Calculated properties

Compound	Case	Functional	Remark	NQCC C_Q for ¹⁷O [MHz]	Asymmetry η_Q of the quadrupole coupling tensor
a-InGaZnO4	O atom (bonded to 2 In, 1 Ga and 1 Zn; 2.69 Å from the defect) at an O vacancy holding one H (charge -1; as H on metal; the missing O was bonded to 2 In and 2 Zn; nearest metals In at 2.0 Å, Zn at 2.0 Å, In at 2.5 Å, Zn at 2.8 Å and Ga at 3.6 Å)	DFT (r2SCAN)	such values missed their lab check; a learned potential made the glass; it may ionize in a larger cell; metals trap two of the electrons, and in HSE06 such forms are almost never as stable as charge +1	4.67	0.47